r²SCAN predicts that Sc2MoAl5 [I4mm, #107] (keeping the Sc2MoGa5 lattice) has an average nearest-neighbor distance ⟨d_NN⟩ of 2.677 Å and a d_avg (Al site to first-shell neighbours) of 2.815 Å.
r²SCAN predicts that InAl2NAs2 [I-4m2] (+3% biaxial strain in the (001) plane, other dimensions held) has an average nearest-neighbor distance ⟨d_NN⟩ of 2.306 Å, a minimum distance from In to its nearest neighbors of 2.601 Å and a longest In–X distance (X = first-shell neighbor) of 2.601 Å.
r²SCAN gives LaCuSi [P6_3/mmc, #194] (-4.5% strain along the [11-20] axis, no transverse cell relaxation) an average nearest-neighbor distance ⟨d_NN⟩ of 2.623 Å, a minimum distance from La to its nearest neighbors of 3.139 Å and a longest La–X distance (X = first-shell neighbor) of 3.233 Å.
r²SCAN+rVV10 predicts that Sc3BiSeTe5 [Cm, #8] (+2% biaxial strain in (100), no Poisson relaxation) has an average nearest-neighbor distance ⟨d_NN⟩ of 2.889 Å, a minimum distance from Se to its nearest neighbors of 2.869 Å and a longest Se–X distance (X = first-shell neighbor) of 3.378 Å.
PBEsol predicts that CuAgHgSiSeTe3 [P1, #1] (keeping the NaAgHgSiSeTe3 lattice) has an average nearest-neighbor distance ⟨d_NN⟩ of 2.468 Å and an average distance from the Cu site to its 4 nearest neighbors of 2.763 Å.
r²SCAN predicts that CoNiSi2 [P4mm, #99] (keeping the PtNiSi2 lattice) has an average nearest-neighbor distance ⟨d_NN⟩ of 2.393 Å and an average distance from the Co site to its 10 nearest neighbors of 2.602 Å.
r²SCAN predicts that Ti3Sn [Pmmn] (on the lattice of Ti3Al) has an average nearest-neighbor distance ⟨d_NN⟩ of 2.777 Å and an average distance from the Sn site to its 12 nearest neighbors of 2.869 Å.
PBEsol gives GaAl2P3 [P3m1, #156] (+3% strain along the [0001] axis, no transverse cell relaxation) an average nearest-neighbor distance ⟨d_NN⟩ of 2.381 Å, a minimum distance from Ga to its nearest neighbors of 2.379 Å and a longest Ga–X distance (X = first-shell neighbor) of 2.404 Å.
r²SCAN predicts that ZnSc2SnN4 [I-4, #82] (keeping the ZnAl2SnN4 lattice) has an average nearest-neighbor distance ⟨d_NN⟩ of 1.952 Å and an average distance from the Sc site to its 4 nearest neighbors of 1.988 Å.
PBEsol predicts that SrHfO3 [R3c, #161] (keeping the CaHfO3 lattice) has an average nearest-neighbor distance ⟨d_NN⟩ of 2.116 Å and an average distance from the Sr site to its 6 nearest neighbors of 2.652 Å.
r²SCAN+D3(BJ) predicts that Hf2SnSSe5 [P3m1] (+2.4% uniaxial strain along [11-20], other dimensions held) has an average nearest-neighbor distance ⟨d_NN⟩ of 2.649 Å, a minimum distance from Sn to its nearest neighbors of 2.686 Å and a longest Sn–X distance (X = first-shell neighbor) of 2.714 Å.
r²SCAN predicts that LiTaF6 [C2/m, #12] (keeping the LiVF6 lattice) has an average nearest-neighbor distance ⟨d_NN⟩ of 1.904 Å and an average distance from the Ta site to its 6 nearest neighbors of 1.900 Å.